Simulation summary

* Al6PAs5 [C222], neutral vacancy on the As sublattice (V_As) (site 3 of 3), 48-site supercell: r²SCAN+D3(BJ) net spin moment of the cell 1 μB, largest spin moment on one atom 0.069 μB
* Cu2Ge3O8 [C2/m], (100)-oriented surface, 4.8-Å-thick slab: DFT-PBEsol (remark: not the ground state) surface energy 0.52 J/m²
* ordered Hf0.75Ti0.25Se2 [R-3m], two-dimensional (2D) nanosheet, 2L: vdW-DF3-opt1 ionization energy 5.55 eV
* ZnAg [Fd-3m]: DFT-PBEsol density of states within about 0.4 eV of the Fermi level 0.262 states/eV per atom
* Ti6Bi2N [P-3m1], (0001)-oriented surface, 4.8-Å-thick slab: r²SCAN+rVV10+SOC surface energy 1.66 J/m²
* Ta2Cr2O11 [R-3m], two-dimensional (2D) nanosheet, 1 monolayer: N12-SX theoretical band gap 3.28 eV
* CoPd2Al3 [P4/mmm]: DFT-PBEsol density of states within about 0.2 eV of the Fermi level 0.396 states/eV per atom, spin polarisation near the Fermi level 15.11 %, largest spin moment on one atom 0.426 μB
* Sr2MgGa3Al4 [C222], Ba at the Sr position (Ba_Sr), 1/6 substitution: DFT-r2SCAN lattice constant a 6.256 Å, lattice constant b 6.264 Å, lattice constant c 11.32 Å, mean distance from the doped site to its 16 nearest neighbours 3.505 Å, change in volume per atom 1.236 %